Computed values

## rutile SnO2 (P42/mnm), oxygen divacancy (VO–VO), charge +2, atom: Sn with 4 O at 2.05 to 2.06 Å, 2.1 Å from the defect
r2SCAN ΔSCF results
remark: such values missed their lab check, which had only other elements
ΔEB(Sn 3d) relative to the perfect crystal: 0.63 eV
initial-state contribution to the Sn 3d core-level shift relative to the perfect crystal: 1.20 eV
final-state term of the Sn 3d CLS (referenced to the defect-free bulk): -0.57 eV